We ran MEAM (force field) on the (100) surface of FeCoNi [I4mm] (6.2 Å film) and found that its specific surface energy is 2.2 J m-2. When a (111) slab of Tl₂SnCl₆ (thallium tin chloride) [Fm3̄m] (5.9 Å thick layer) is calculated with RPBE, the computed minimum direct energy gap is 2.880 eV.